Task: estimate the optB88-vdW result for N2 Ta1 W1 (P$\bar{6}$m2) (remark: without LO-TO splitting).
Answer: highest Γ-point phonon frequency 543 cm⁻¹

Task: estimate the MACE-MPA-0 (machine-learned potential) result for O6 Sc2 Sr1 Zr1 (P4/mmm) (remark: without LO-TO splitting).
Answer: highest Γ-point phonon frequency 831 cm⁻¹

Task: estimate the vdW-DF-C09 result for C$_{2}$H$_{6}$Se$_{6}$ (P2$_{1}$/c) (remark: doubtful: it includes the strain energy of another functional's geometry).
Answer: ΔH$_{f}$ 0.27 eV per atom

Task: estimate the GGA-PBEsol result for Sn2Ge2C3 (R3m).
Answer: ΔH$_{f}$ 0.80 eV per atom